Computed values

## TiSn2O4 (P4_2/mbc, tetragonal), Ir on the Sn site (IrSn), 1 in 8
MACE-MPA-0 (machine-learned potential) results
substitution energy: 3.98 eV

## Y3AlN (Pm-3m), In substituting for Al, 1 in 8
MACE-MPA-0 (machine-learned potential) results
substitution energy: -0.46 eV